Computed values

formula, space group, case, functional, remark, surface energy σ [J/m²], experiment
h-TiAl₂, -, "(010) surface plane, 6.0 Å thick layer", WC, doubtful: it includes the strain energy of another functional's geometry, 1.73, -
rhombohedral alumina (Al₂O₃), No. 160, "(112̄0) surface plane, 9.0 Å thick layer", rigid-ion Morse (force field), -, 2.47, Al2O3 (phase not stated): mean surface energy = 0.905 J/m² (face)
orthorhombic ThFe₂CSi, No. 63, "(100) surface plane, 7.7 Å thick layer", r2SCAN+rVV10, doubtful: it includes the strain energy of another functional's geometry, 2.44, -
ZrTa2C3, P-3m1, "(10-10) surface, 8.3 Å film", DFT-PBE, doubtful: it includes the strain energy of another functional's geometry, 3.68, -
rock-salt lead telluride, -, "(110) surface plane, 11.4 Å thick layer", PET-MAD-S 1.6 (machine-learned potential), -, 0.43, -
trigonal ordered PbS₀.₅Se₀.₅, No. 156, "(112̄0) surface plane, 6.3 Å thick layer", DFT (LDA), doubtful: it includes the strain energy of another functional's geometry, 0.61, -
hexagonal tantalum carbide (TaC), No. 186, "(101̄0) surface plane, 5.9 Å thick layer", DFT-PBEsol, -, 2.23, TaC (phase not stated): mean surface energy = 1.29 J/m² (1373 K)
hcp Ni, P63/mmc, "(0001) surface, 12.3 Å film", SevenNet-0 (machine-learned potential), -, 1.66, Ni (Fm-3m): mean surface energy = 1.82 J/m²
Sr2ScVO6, I4/m, "(100) surface, 5.5 Å film", DFT (LDA), doubtful: it includes the strain energy of another functional's geometry, 1.19, -
monoclinic TiGeSi, No. 15, "(001) surface plane, 4.4 Å thick layer", PW91, doubtful: it includes the strain energy of another functional's geometry, 1.52, -
hexagonal aluminum diboride (AlB₂), No. 191, "(112̄0) surface plane, 10.5 Å thick layer", PET-MAD-S 1.6 (machine-learned potential), -, 2.40, -
B2 CoAl, Pm-3m, "(110) surface, 10.0 Å film", DFT-PBEsol, -, 2.43, -
monoclinic RuNiSi₂, No. 4, "(001) surface plane, 4.6 Å thick layer", MACE-MPA-0 (machine-learned potential), -, 1.60, -
cubic aluminum antimonide, -, "(110) surface plane, 17.4 Å thick layer", SevenNet-l3i5 (machine-learned potential), -, 0.47, -
delta-titanium hydride, No. 225, "(110) surface plane, 4.6 Å thick layer", MACE-MPA-0 (machine-learned potential), -, 1.84, -
AgAl5, P2/m, "(001) surface, 20.8 Å film", DFT-PBEsol, doubtful: it includes the strain energy of another functional's geometry, 0.92, -
tetragonal ZrTaC₂, No. 123, "(110) surface plane, 9.2 Å thick layer", PET-MAD-S 1.6 (machine-learned potential), -, 1.61, -
trigonal Au₃CuSn₄, No. 164, "(101̄0) surface plane, 3.7 Å thick layer", DFT-PBEsol, -, 0.65, -
hexagonal manganese selenide (MnSe), No. 194, "(101̄0) surface plane, 6.5 Å thick layer", DFT (LDA), not the ground state; doubtful: it includes the strain energy of another functional's geometry, 0.76, -
α-germanium telluride, -, "(112̄0) surface plane, 6.2 Å thick layer", SCAN, doubtful: it includes the strain energy of another functional's geometry, 0.42, -
orthorhombic Ca₂Pd₂Ge, No. 43, "(100) surface plane, 9.9 Å thick layer", DFT-PBE, doubtful: it includes the strain energy of another functional's geometry, 1.09, -
tetragonal Mn₂CdSi, No. 123, "(110) surface plane, 5.8 Å thick layer", PET-OMat-S (machine-learned potential), -, 1.12, -
cubic indium nitride, -, "(110) surface plane, 5.3 Å thick layer", PET-OMAD-S (machine-learned potential), -, 1.49, -
Mg3ZnSe4, R-3m, "(11-20) surface, 7.6 Å film", DFT-PBEsol, -, 0.62, -
monoclinic MnFe₆, No. 12, "(100) surface plane, 10.1 Å thick layer", DFT-PBE, doubtful, 2.71, -
orthorhombic ordered Sn₀.₅Si₀.₅O₂, No. 65, "(010) surface plane, 13.0 Å thick layer", DFT (r2SCAN), -, 1.40, -
trigonal magnesium germanium nitride (MgGeN₂), No. 156, "(112̄0) surface plane, 9.6 Å thick layer", PET-MAD-S 1.6 (machine-learned potential), -, 1.24, -
TaN, P-6m2, "(11-20) surface, 7.3 Å film", DFT (LDA), -, 3.63, -
monoclinic Ge₂BiSbTe₅, No. 8, "(010) surface plane, 9.2 Å thick layer", DFT-PBE, -, 0.17, -
fcc zinc, -, "(001) surface plane, 9.6 Å thick layer", DFT-PBEsol, -, 1.09, Zn (phase not stated): mean surface energy = 0.83 J/m² (at the melting point)
rhombohedral ordered Ge₀.₅Si₀.₅C, No. 160, "(112̄0) surface plane, 7.9 Å thick layer", AM05, doubtful: it includes the strain energy of another functional's geometry, 2.13, -
trigonal K₃BrI₂, No. 164, "(101̄0) surface plane, 17.2 Å thick layer", PET-OMat-S (machine-learned potential), -, 0.21, -